DFT results

rhombohedral Br8 In3 Sn1 Tl3 in R-3m, no. 166 by r2SCAN+rVV10 -> VB1–VB2 splitting 0.00 eV
triclinic C24H24N4O4Si in P-1, no. 2 by r2SCAN+rVV10 -> VB1–VB2 splitting 0.01 eV
triclinic Al1 N7 O2 Ra1 Si5 in P1, no. 1 by r²SCAN -> VB1–VB2 splitting 0.58 eV
tetragonal As1 Fr1 Sr1 in P4/nmm, no. 129 by r2SCAN+rVV10 -> VB1–VB2 splitting 0.00 eV
RbBa(BF4)F2 in P1 by r²SCAN -> VB1–VB2 splitting 0.07 eV
tetragonal F1 H2 Mg1 Rb1 in P4/mmm, no. 123 by r²SCAN -> VB1–VB2 splitting 2.06 eV
spinel CdGa2O4 by r²SCAN -> VB1–VB2 splitting 0.00 eV
monoclinic Cu1 Sb1 Se3 Sr1 in P21/m, no. 11 by r2SCAN+rVV10 -> VB1–VB2 splitting 0.20 eV
tetragonal Li1 O2 Rb5 Te1 in P4/mmm, no. 123 by r2SCAN+rVV10 -> VB1–VB2 splitting 0.00 eV
trigonal Ba1 Mg5 Sb4 in P-3m1, no. 164 by r2SCAN+rVV10 -> VB1–VB2 splitting 0.13 eV
orthorhombic Be1 Cd2 O3 in Cmc21, no. 36 by r²SCAN -> VB1–VB2 splitting 0.00 eV
monoclinic Cs3 P5 S18 Zr2 in Cc, no. 9 by r2SCAN+rVV10 -> VB1–VB2 splitting 0.00 eV
KLiIBr in P3m1 by r2SCAN+rVV10 -> VB1–VB2 splitting 0.00 eV
orthorhombic Hf1 O7 P2 in Pnnm, no. 58 by r²SCAN -> VB1–VB2 splitting 0.00 eV
scheelite-type TmVO4 by r²SCAN -> VB1–VB2 splitting 0.00 eV
orthorhombic Pt1 Rb2 S2 in Cmc21, no. 36 by r2SCAN+rVV10 -> VB1–VB2 splitting 0.03 eV
triclinic Bi1 O11 Sr2 V3 in P-1, no. 2 by r²SCAN -> VB1–VB2 splitting 0.10 eV
spinel Y2CdSe4 in Fd-3m, no. 227 by r2SCAN+rVV10 -> VB1–VB2 splitting 0.00 eV
monoclinic C10H14FN5O5 in P21, no. 4 by r2SCAN+rVV10 -> VB1–VB2 splitting 0.09 eV
trigonal Ge2 O7 Pb2 Rb2 in P-3m1, no. 164 by r²SCAN -> VB1–VB2 splitting 0.10 eV
monoclinic Ag2 Se3 Si1 in Cc, no. 9 by r2SCAN+rVV10 -> VB1–VB2 splitting 0.15 eV
rhombohedral Bi2 S6 Sn1 Sr1 in R3, no. 146 by r2SCAN+rVV10 -> VB1–VB2 splitting 0.53 eV
tetragonal Be1 Hg4 Se5 in I-4, no. 82 by r2SCAN+rVV10 -> VB1–VB2 splitting 0.00 eV
monoclinic Cs1 F1 H1 I1 in Cm, no. 8 by r2SCAN+rVV10 -> VB1–VB2 splitting 0.04 eV
trigonal Br2 Mg2 Se1 in P-3m1, no. 164 by r2SCAN+rVV10 -> VB1–VB2 splitting 0.00 eV
Ca2BiO2(AsO4) in Cmc21 by r²SCAN -> VB1–VB2 splitting 0.32 eV
cubic Ge1 O6 Se2 in Pa-3, no. 205 by r²SCAN -> VB1–VB2 splitting 0.00 eV
rhombohedral F6 Rb1 Sb1 in R-3, no. 148 by r²SCAN -> VB1–VB2 splitting 0.00 eV
triclinic Cr2 O7 Rb2 in P-1, no. 2 by r²SCAN -> VB1–VB2 splitting 0.01 eV
cubic H1 Po1 Rb3 in Pm-3m, no. 221 by r2SCAN+rVV10 -> VB1–VB2 splitting 0.00 eV
orthorhombic K2 Li1 P1 Se4 in Fddd, no. 70 by r2SCAN+rVV10 -> VB1–VB2 splitting 0.00 eV
rhombohedral B2 Ca1 O6 Te1 in R-3, no. 148 by r²SCAN -> VB1–VB2 splitting 1.55 eV